Calculated properties

| formula | space group | theory | main component V$_{zz}$ of the EFG tensor at Ni [×10²¹ V/m²] | asymmetry parameter of the electric field gradient at Ni | absolute value of the nuclear quadrupole coupling constant of nickel [MHz] | highest Ni NQR frequency [MHz] | main component V$_{zz}$ of the EFG tensor at Rh [×10²¹ V/m²] | asymmetry parameter of the electric field gradient at Rh |
|---|---|---|---|---|---|---|---|---|
| La3Ni2Rh2Si4 | Immm | r²SCAN | 0.94 | 0.07 | 3.69 | 1.85 | 13.9 | 0.18 |